{"compound": "Cd4HgS4Te", "space_group": "Cm", "method": "r2SCAN+D3(BJ)-ATM", "theoretical largest gap near E_F [eV]": 0.572, "theoretical highest occupied to lowest unoccupied eigenvalue gap [eV]": 0.572}
{"compound": "Fe3AlGe", "space_group": "R-3m", "method": "PBEsol+DMFT", "largest lasting magnetic moment of any d shell in the paramagnetic regime [μB]": 1.096, "largest instantaneous d-shell moment m_inst [μB]": 1.992, "ratio of the quasiparticle effective mass to the band mass": 2.584}